First-principles data

| Compound | Symmetry | Functional | Result |
|---|---|---|---|
| V₄CoRu₃ | Im-3m, #229 | r²SCAN+rVV10 | formation energy -0.28 eV per atom |
| LaRh₂PtB | P4/mmm, #123 | HSE06 | density of states within about 0.4 eV of the Fermi level 0.148 states/eV per atom |